At the DD-RSH-CAM level, the Mo_Sc defect in bixbyite scandium(III) oxide (on the 8a site with 6 O neighbours at a mean 2.12 Å) shows a distance from the Mo atom to its nearest neighbour, O (charge -3) of 2.25 Å and a displacement of the Mo atom from the lattice site (charge -3) of 0.37 Å.
According to DD-RSH-CAM, Mo on Zr's site in PbZrO3 (Pbam) (remark: this charge state isn't settled) has a distance from the Mo atom to its nearest neighbour, O (charge -1) of 2.10 Å, a displacement of the Mo atom from the lattice site (charge -1) of 0.10 Å, a distance from the Mo atom to its nearest neighbour, O (charge -3) of 2.07 Å and a displacement of the Mo atom from the lattice site (charge -3) of 0.10 Å.
At the r2SCAN meta-GGA level, the Moᵢ defect in baddeleyite-type hafnium dioxide shows a distance from the Mo atom to its nearest neighbour, O (charge -1) of 2.13 Å and a distance from the Mo atom to its nearest neighbour, O (charge -2) of 2.16 Å.